Calculated properties

| compound | space group | system | functional | remark | ΔE_sub [eV] |
|---|---|---|---|---|---|
| Ag₂CuAsO₄ | #1 | Hg atom occupying an Ag lattice site (Hg_Ag) (8-fold site), site fraction 1/10 | MACE-MPA-0 (machine-learned potential) | - | 0.12 |
| Ti5Rh3 | Im-3m | Cu substituting for Rh, 1 in 12 | DFT (PBEsol) | - | 1.57 |
| tetragonal PTO | - | Li atom occupying a Ti lattice site (Li_Ti), site fraction 1/6 | r2SCAN meta-GGA | - | 8.45 |
| Y₂Ge | #157 | Al atom occupying a Ge lattice site (Al_Ge) (site 2 of 2), site fraction 1/9 | r2SCAN meta-GGA | - | 1.36 |
| MgSc₅ | #187 | Mn atom occupying a Sc lattice site (Mn_Sc) (site 1 of 3), site fraction 1/20 | BEEF-vdW | doubtful: it includes the strain energy of another functional's geometry | 0.30 |
| In4P2AsSb | Cm | Se substituting for As (site 2 of 2), 1 in 4 | HSE06 hybrid DFT | doubtful | 0.18 |
| SnGe₅Si₈ | #44 | P atom occupying a Ge lattice site (P_Ge) (site 3 of 5), site fraction 1/10 | HSE06 hybrid DFT | doubtful: it includes the strain energy of another functional's geometry | 0.61 |
| Ga₃Al₂P₂As₃ | #5 | Sn atom occupying a Ga lattice site (Sn_Ga) (next to 3 As and 1 P), site fraction 1/9 | r2SCAN meta-GGA | - | 1.97 |